A neutral Se_i center in beta-GaSe (supercell of 32 atoms, under gallium-rich conditions) was studied in PBE+D3(BJ), where its formation energy equals 2.0 eV.
A neutral S vacancy (next to 1 Cd and 3 Zn) in CdZnS2 in R3m (28-atom cell, from the pure elements) was studied in DFT-PBE (remark: doubtful: it includes the strain energy of another functional's geometry), where its formation energy equals 2.9 eV.
Within DFT-r2SCAN, a neutral V_As center in AsIn2N in R3m, No. 160 (vs. pure elements, 52 atoms/cell) is found to have a formation energy of 0.1 eV.
Within SevenNet-l3i5 (machine-learned potential), a neutral O_i center in ordered Ge2.5Si0.5N4 in R-3m, No. 166 (vs. pure elements, 28 atoms/cell) is found to have a formation energy of 2.0 eV.